Simulation summary

Within RPBE//r2SCAN+rVV10, 4H-SiC(0001), with one H on each top Si atom, after adsorbing 2.0 H per nm² (0.98 nm² cell) (remark: a rebuilt layer, which a real surface needn't reach; on the hexagonally stacked one of this polytype's two terraces; r2SCAN+rVV10 missed its lab check on level shifts) is found to have a change in the vacuum level from the unmodified surface, with potentials aligned deep in the slab of -0.07 eV.
Within rev-vdW-DF2//r2SCAN+rVV10, β-Si3N4(10-10) with 3.0 HCl/nm² adsorbed on the bare surface (A = 1.32 nm² per surface cell) (remark: a rebuilt layer, which a real surface needn't reach) is found to have a change in the vacuum level from the unmodified surface, with potentials aligned deep in the slab of -0.44 eV.
Within r2SCAN+rVV10, the (-111) surface of monoclinic ZrO2, bare at first, after ligand exchange of 5.3 O per nm² at a ratio of 2 Cl per O (A = 1.33 nm² per surface cell) (remark: a rebuilt layer, which a real surface needn't reach) is found to have a change in the vacuum level from the unmodified surface, with potentials aligned deep in the slab of 2.31 eV.
initially bare amorphous InGaZnO4, after replacing 7.7 O per nm² by 2 Cl each (1.16 nm² cell) was studied in rev-vdW-DF2//r2SCAN+rVV10 (remark: a rebuilt layer, which a real surface needn't reach; one patch of a glass that a learned potential made), where its change in the vacuum level from the unmodified surface, with potentials aligned deep in the slab equals 1.33 eV.
monolayer H-terminated Si(111) (one H per top Si atom) after adsorbing 5.2 HF molecules per nm² (A = 1.15 nm² per surface cell) was studied in r2SCAN+rVV10 (remark: a rebuilt layer, which a real surface needn't reach; this method missed its lab check on level shifts), where its change in the vacuum level from the unmodified surface, with potentials aligned deep in the slab equals 0.81 eV.
F-substituted fluorinated rutile SnO2(110) (4.7 O/nm² replaced, 2 F per O, starting from 4.7 terminal and 4.7 bridge-bonded F/nm²) (A = 1.29 nm² per surface cell) was studied in HSE06//r2SCAN+rVV10 (remark: a rebuilt layer, which a real surface needn't reach; sensitive to the slab's thickness), where its change in the vacuum level from the unmodified surface, with potentials aligned deep in the slab equals 0.70 eV.
Within RPBE//r2SCAN+rVV10, rearranged OH-terminated amorphous SiO2 after adsorption of 4.1 HCl/nm² (A = 1.45 nm² per surface cell) (remark: a rebuilt layer, which a real surface needn't reach; one patch of a glass that a learned potential made) is found to have a change in the vacuum level from the unmodified surface, with potentials aligned deep in the slab of 0.56 eV.
Si0.5Ge0.5(100)-(2×1), one H per dimer atom, with 0.8 H per nm² then replaced by F (A = 1.23 nm² per surface cell) was studied in r2SCAN+rVV10 (remark: one random arrangement of the alloy; this method missed its lab check on level shifts), where its change in the vacuum level from the unmodified surface, with potentials aligned deep in the slab equals 0.17 eV.
Within r2SCAN+rVV10, fluorinated α-Al2O3(0001) [15.3 bridging F nm⁻², 0.7 O nm⁻² → 2 F each] (A = 1.37 nm² per surface cell) (remark: a rebuilt layer, which a real surface needn't reach) is found to have a change in the vacuum level from the unmodified surface, with potentials aligned deep in the slab of -0.01 eV.
Within RPBE//r2SCAN+rVV10, GaN(0001) having three Ga–NH2 and one Ga–NH3 per four top-layer Ga atoms, with 1.0 Ga–NH2 per nm² then converted to Ga–F (A = 1.05 nm² per surface cell) (remark: the polar slab has an unscreened field) is found to have a change in the vacuum level from the unmodified surface, with potentials aligned deep in the slab of 0.19 eV.
Within r2SCAN+rVV10, OH-covered anatase TiO2(001) with 4.7 nm⁻² on-top OH, after one-for-one F-for-OH exchange of 3.1 OH nm⁻² (A = 1.28 nm² per surface cell) (remark: a rebuilt layer, which a real surface needn't reach) is found to have a change in the vacuum level from the unmodified surface, with potentials aligned deep in the slab of 0.67 eV.
Within rev-vdW-DF2//r2SCAN+rVV10, monolayer MoS2, after adsorbing 0.7 O per nm² (1.40 nm² cell) is found to have a change in the vacuum level from the unmodified surface, with potentials aligned deep in the slab of 0.27 eV.
Cl-adsorbed InP(110) (θ = 12.2 Cl/nm², initially adsorbate-free surface) (A = 1.47 nm² per surface cell) was studied in rev-vdW-DF2//r2SCAN+rVV10 (remark: a rebuilt layer, which a real surface needn't reach; r2SCAN+rVV10 missed its lab check on level shifts), where its change in the vacuum level from the unmodified surface, with potentials aligned deep in the slab equals 1.48 eV.
Within RPBE//r2SCAN+rVV10, originally adsorbate-free amorphous HfO2 following an uptake of 10.0 HF per nm² (A = 1.20 nm² per surface cell) (remark: a rebuilt layer, which a real surface needn't reach; one patch of a glass that a learned potential made) is found to have a change in the vacuum level from the unmodified surface, with potentials aligned deep in the slab of 0.11 eV.
initially bare wurtzite ZnO(10-10), after replacing 4.5 O per nm² by 2 Br each (1.34 nm² cell) was studied in r2SCAN+rVV10 (remark: a rebuilt layer, which a real surface needn't reach), where its change in the vacuum level from the unmodified surface, with potentials aligned deep in the slab equals 0.65 eV.
Within HSE06//r2SCAN+rVV10, AlN(0001) having three Al–NH2 and one Al–NH3 per four top-layer Al atoms, with 1.0 Al–NH2 per nm² then converted to Al–F (A = 1.00 nm² per surface cell) (remark: the polar slab has an unscreened field) is found to have a change in the vacuum level from the unmodified surface, with potentials aligned deep in the slab of 0.38 eV.
surface-hydroxylated bixbyite In2O3(111) (3.4 × 10¹⁴ bridging OH/cm²) after HCl uptake of 0.6 × 10¹⁴ cm⁻² (A = 1.78 nm² per surface cell) was studied in r2SCAN+rVV10 (remark: a rebuilt layer, which a real surface needn't reach), where its change in the vacuum level from the unmodified surface, with potentials aligned deep in the slab equals 0.37 eV.
Within rev-vdW-DF2//r2SCAN+rVV10, (010)-oriented β-Ga2O3 with a hydroxylated surface (5.8 terminal and 5.8 bridging OH/nm² before exchange) on which bromine has displaced 5.8 OH/nm² (A = 1.37 nm² per surface cell) is found to have a change in the vacuum level from the unmodified surface, with potentials aligned deep in the slab of 1.05 eV.